Benchmark for Pb8Cd(BO3)6 (R-3)

### Density
| source | value | notes |
|---|---|---|
| r2SCAN meta-GGA | 6.92 g/cm³ | calculated |
| experiment | 7.159 g/cm³ | X-ray density |